- rhombohedral Ga2In5Sb3As4 [R3m], -1.2% uniaxial strain along [0001]: CHGNet 0.3.0 (machine-learned potential) (remark: without LO-TO splitting) highest phonon wavenumber at q = 0 (without LO–TO splitting) 169 cm^-1
- orthorhombic copper(II) metasilicate [Pmma], +1% biaxial strain in the (001) plane, other dimensions held: r²SCAN+rVV10 (remark: not the ground state) net magnetic moment μ 0.20 μB per atom
- orthorhombic PbCd2S2Te [Imm2]: DFT (r2SCAN) volume 30.1 A^3/atom
- ScAsO4 [Cmmm]: DFT (PBEsol) ΔEf -2.21 eV/atom
- trigonal lithium hexafluorotitanate [P-31m]: vdW-DF2 lowest zone-center optical phonon frequency (negative if imaginary) 175.2 cm^-1
- hexagonal KGeSb [P63mc]: DFT (PBEsol) compression modulus 29 GPa
- monoclinic CaSr2BaTe4 [P2/m]: hybrid DFT (HSE06) theoretical electronic band gap 2.38 eV
- monoclinic MgCa2N2 [C2/m], -0.5% biaxial strain in the (001) plane: r²SCAN+D3(BJ)-ATM theoretical electronic band gap 0.51 eV